{"compound": "Cd2SnGeAs4", "space_group": "I-4", "system": "(100) surface, 9.0 Å film", "method": "DFT-HSE06", "calculated direct gap Eg,dir [eV]": 1.034}
{"compound": "tetragonal In2SnS", "space_group": "I-42d, tetragonal", "system": "(110) surface plane, 8.8-Å-thick slab", "method": "HSE03+SOC", "calculated direct gap Eg,dir [eV]": 1.036}
{"compound": "orthorhombic Cd2HgO3", "space_group": "Imm2, orthorhombic", "method": "DFT-HSE06", "calculated direct gap Eg,dir [eV]": 0.326, "reciprocal of the direction-averaged inverse hole effective mass [m_e]": 0.193}
{"compound": "MgCu2Se2", "system": "(11-20) film, about 8 Å thick (on the ordered crystal's own axes), with S for the outermost Se", "method": "DFT-HSE06", "calculated direct gap Eg,dir [eV]": 1.964}
{"compound": "CsSnSe3", "space_group": "P-1", "system": "(100) surface, 5.9 Å film", "method": "DFT-HSE06", "calculated direct gap Eg,dir [eV]": 2.475}
{"compound": "tetragonal Ag2CuInS4", "space_group": "I-4, tetragonal", "system": "(100) surface plane, 5.6-Å-thick slab", "method": "r²SCAN+D3(BJ)-ATM", "calculated direct gap Eg,dir [eV]": 1.218}
{"compound": "rhombohedral AgF2H", "space_group": "R-3m, rhombohedral", "system": "(11-20) surface plane, 5.5-Å-thick slab", "method": "HSE06@PBE", "calculated direct gap Eg,dir [eV]": 4.074}
{"compound": "RhTeBr", "space_group": "P21/m", "method": "r²SCAN+rVV10", "calculated direct gap Eg,dir [eV]": 0.849}
{"compound": "trigonal Ra2SrPo3", "space_group": "P-3m1, trigonal", "system": "(10-10) surface plane, 13.1-Å-thick slab", "method": "HISS", "remark": "doubtful: the cell's symmetry or starting geometry may have kept it from a lower structure", "calculated direct gap Eg,dir [eV]": 1.312}
{"compound": "monoclinic TlGeF2Br", "space_group": "P21/m, monoclinic", "system": "nanosheet, 2-layer-thick film", "method": "rVV10", "remark": "doubtful: the cell may not be fully relaxed", "calculated direct gap Eg,dir [eV]": 2.501}
{"compound": "hexagonal Al3AsSb2", "space_group": "P63mc, hexagonal", "system": "(10-10) surface plane, 7.3-Å-thick slab", "method": "DFT-HSE06", "calculated direct gap Eg,dir [eV]": 1.502}
{"compound": "tetragonal BaPb2F5I", "space_group": "P4/nmm, tetragonal", "system": "(100) surface plane, 6.0-Å-thick slab", "method": "DFT-r2SCAN", "calculated direct gap Eg,dir [eV]": 3.963}
{"compound": "α-Li2O", "system": "(110) surface plane, 8.1-Å-thick slab", "method": "GW (G0W0 from PBE)", "remark": "doubtful", "calculated direct gap Eg,dir [eV]": 5.873}
{"compound": "In3Al2AsSb4", "space_group": "C2", "system": "(100) surface, 9.9 Å film", "method": "DFT-HSE06", "calculated direct gap Eg,dir [eV]": 1.328}
{"compound": "orthorhombic Cd2HgSSe2", "space_group": "Cmc21, orthorhombic", "system": "(100) surface plane, 12.8-Å-thick slab", "method": "MS1", "calculated direct gap Eg,dir [eV]": 1.284}
{"compound": "rhombohedral CdInPSe", "space_group": "R3m, rhombohedral", "system": "(11-20) surface plane, 8.4-Å-thick slab", "method": "DFT-HSE06", "calculated direct gap Eg,dir [eV]": 2.076}